1. diffusion of F toward the bulk at the stepped Rh(211) surface, 1.4 F atoms/nm², from its most stable site on the surface to that up to 2.15 Å deep: rev-vdW-DF2 + harmonic transition-state theory (remark: not checked against measurements; the saddle leads to a state with a displaced host atom) log10 of the rate constant in s⁻¹ (200 °C) -32.6, log10 of the rate constant in s⁻¹ (300 °C) -24.8, log10 of the rate constant in s⁻¹ (400 °C) -19.2
2. outward diffusive transport of O at the mixed Si–Ti termination of Ti5Si3(0001), the most weakly bound atom of an adsorbed layer of 10.4 O atoms/nm² (5 per cell), with the others left on the surface, from its most stable site 2.15 to 4.3 Å deep to that up to 2.15 Å deep: RPBE + harmonic transition-state theory on rescaled rev-vdW-DF2 geometries and vibrations (remark: not checked against measurements) log10 of the rate constant in s⁻¹ (200 °C) -13.6, log10 of the rate constant in s⁻¹ (300 °C) -9.0, log10 of the rate constant in s⁻¹ (400 °C) -5.7
3. WO3 glass, reaction W-O + H2O → W-OH + H-O of one molecule with one W-O bond, at one 1.94 Å bond picked as typical, with the attacked W bonded to 6 O, and the leaving O to 2 W at an angle of 121° to the bond: transition-state theory on r2SCAN+rVV10 (remark: not checked against measurements; a learned potential made the glass; other bonds change too; its cells are open ones, with large voids; the search is unsure in glasses with a metal; the highest of 2 saddles; includes the molecule's move from another atom, where it may react more easily; rough, as the saddle's unstable mode wasn't resolved; a higher saddle may lie on the way; no tunnelling or back reaction) log10 of the rate constant in s⁻¹ (once the molecule is beside the bond, 400 °C) 0.8, log10 of the rate constant in s⁻¹ (once the molecule is beside the bond, 900 °C) 5.4
4. hydrogenated a-SiCN containing 21 atom % H (Si46N32C26H28 supercell), reaction Si-H + HBr → Si-Br + H2 of one molecule with one Si-H bond, at one 1.49 Å bond picked for a low product, with the attacked Si bonded to 1 H, 2 N and 1 C, and the leaving H to 1 Si: transition-state theory on r2SCAN+rVV10 (remark: not checked against measurements; the glass is a bond-switching model; this glass's gap and easiest reactions may be those of defects; may be several orders of magnitude too high; no tunnelling or back reaction) log10 of the rate constant in s⁻¹ (once the molecule is beside the bond, 25 °C) -6.9, log10 of the rate per bond in s⁻¹ (in equilibrium with the gas at 1 bar, 25 °C) -13.2
5. amorphous GeSe, reaction Ge-Ge + H2O → Ge-OH + H-Ge of one molecule with one Ge-Ge bond, at one 2.56 Å bond picked as typical, with the attacked Ge bonded to 1 Se and 2 Ge, and the leaving Ge to 1 Se and 3 Ge at angles of 98°, 128° and 132° to the bond: transition-state theory on r2SCAN+rVV10 (remark: not checked against measurements; a learned potential made the glass; other bonds change too; may be several orders of magnitude too high; includes the molecule's move from another atom, where it may react more easily; the attacked bond doesn't fully break; no tunnelling or back reaction) log10 of the rate constant in s⁻¹ (once the molecule is beside the bond, 25 °C) -13.9
6. outward diffusive transport of C at the mixed Al–Ru termination of RuAl(110), 1.3 C atoms/nm², from its most stable site up to 2.15 Å deep to that on the surface: rev-vdW-DF2 + harmonic transition-state theory (remark: not checked against measurements) log10 of the rate constant in s⁻¹ (200 °C) 7.2, log10 of the rate constant in s⁻¹ (300 °C) 8.2, log10 of the rate constant in s⁻¹ (400 °C) 9.0
7. carbon out-diffusion at the Si-terminated C49-TiSi2(021) surface, axes a < c < b, 1.2 C atoms/nm², from its most stable site up to 2.37 Å deep to that on the surface: rev-vdW-DF2 + harmonic transition-state theory (remark: not checked against measurements; the real surface would probably be partly covered by its own adatoms) log10 of the rate constant in s⁻¹ (200 °C) 6.2, log10 of the rate constant in s⁻¹ (300 °C) 7.4, log10 of the rate constant in s⁻¹ (400 °C) 8.3
8. amorphous GeSe2, reaction Ge-Se + HCl → Ge-Cl + H-Se of one molecule with one Ge-Se bond, at one 2.44 Å bond picked for a low transition state, with the attacked Ge bonded to 2 Se, and the leaving Se to 2 Ge at an angle of 94° to the bond: transition-state theory on r2SCAN+rVV10 (remark: not checked against measurements; a learned potential made the glass; may be several orders of magnitude too high; the attacked bond doesn't fully break; no tunnelling or back reaction) log10 of the rate constant in s⁻¹ (once the molecule is beside the bond, 25 °C) 4.9, log10 of the rate per bond in s⁻¹ (in equilibrium with the gas at 1 bar, 25 °C) 0.0
9. nitrogen ingress at the (111) face of molybdenum, the most weakly bound atom of an adsorbed layer of 5.8 N atoms/nm² (3 per cell), with the others left on the surface, from its most stable site on the surface to that up to 2.15 Å deep: RPBE + harmonic transition-state theory on rescaled rev-vdW-DF2 geometries and vibrations (remark: not checked against measurements) log10 of the rate constant in s⁻¹ (200 °C) -14.8, log10 of the rate constant in s⁻¹ (300 °C) -10.0, log10 of the rate constant in s⁻¹ (400 °C) -6.7
10. O diffusion into the Si-terminated IrSi(011) surface, axes b < a < c, the most weakly bound atom of an adsorbed layer of 5.1 O atoms/nm² (4 per cell), with the others left on the surface, from its most stable site on the surface to that up to 2.15 Å deep: BEEF-vdW + harmonic transition-state theory on rescaled rev-vdW-DF2 geometries and vibrations (remark: not checked against measurements; the layer reconstructs the surface, and other reconstructions may be lower; metastable, as a structure with a displaced host atom lies lower; a whole plane shifted sideways, so it may depend on the slab's size; rough, as the saddle is mainly a motion of other atoms; the saddle leads to a state with another adatom moved) log10 of the rate constant in s⁻¹ (200 °C) -0.4, log10 of the rate constant in s⁻¹ (300 °C) 1.9, log10 of the rate constant in s⁻¹ (400 °C) 3.6
11. HfAl2O5 glass, reaction Hf-O + NH3 → Hf-NH2 + H-O of one molecule with one Hf-O bond, at one 1.96 Å bond picked for a low product, with the attacked Hf bonded to 6 O, and the leaving O to 2 Hf at an angle of 139° to the bond: transition-state theory on r2SCAN+rVV10 (remark: not checked against measurements; a learned potential made the glass; other bonds change too; may be several orders of magnitude too high; the search is unsure in glasses with a metal; includes the molecule's move from another atom, where it may react more easily; leaves out any barrier to the bond's final parting; no tunnelling or back reaction) log10 of the rate constant in s⁻¹ (once the molecule is beside the bond, 25 °C) -2.2
12. Hf2Si2O5N2 glass, reaction Hf-O + H2 → Hf-H + H-O of one molecule with one Hf-O bond, at one 2.17 Å bond picked as typical, with the attacked Hf bonded to 6 O and 1 N, and the leaving O to 1 Si and 2 Hf at angles of 98° and 121° to the bond: transition-state theory on r2SCAN+rVV10 (remark: not checked against measurements; a learned potential made the glass; other bonds change too; may be several orders of magnitude too high; the search is unsure in glasses with a metal; includes the molecule's move from another atom, where it may react more easily; the attacked bond doesn't fully break; no tunnelling or back reaction) log10 of the rate constant in s⁻¹ (once the molecule is beside the bond, 25 °C) -13.3